| formula | space group | functional | remark | density of states within about 0.4 eV of the Fermi energy [states/eV per atom] |
|---|---|---|---|---|
| HfVGa | Imma | GGA-PBEsol | doubtful: it relaxed to a cell whose proportions differ from the given one's by over 8% | 0.904 |